r²SCAN gives monoclinic NaBe₂GaCl₆ [C2/c, #15] an electron effective mass of 3.30 mₑ. r2SCAN+U gives triclinic Zn₃Mn₂Ta₄O₁₆ [P1, #1] an electron effective mass of 12.00 mₑ.